Simulation summary

## pristine Ru(0001) compared to a-Ta2O5 with a surface OH density of 4.7 per nm², initial uptake of RuO4 with no inhibitor, 10 Pa precursor partial pressure
transition-state theory on r²SCAN+rVV10 (no better than guessing on published processes) results
remark: this method missed its lab check on sticking probabilities; first steps on ideal surfaces, not a film's selectivity; one patch of a glass that a learned potential made; the limits are for a further step that takes 1 s or no time; the slab has a lower form; this approach missed its lab check on selectivity; uptake on Ru(0001) may be too high; uptake on Ta2O5 may be too low
lower limit of log10 of the uptake rate on Ru(0001) over that on Ta2O5 (150 °C): 13.4
lower limit of log10 of the uptake rate on Ru(0001) over that on Ta2O5 (250 °C): 11.7
lower limit of log10 of the uptake rate on Ru(0001) over that on Ta2O5 (350 °C): 10.6
upper limit of log10 of the uptake rate on Ru(0001) over that on Ta2O5 (150 °C): 22.5
upper limit of log10 of the uptake rate on Ru(0001) over that on Ta2O5 (250 °C): 21.5
upper limit of log10 of the uptake rate on Ru(0001) over that on Ta2O5 (350 °C): 20.9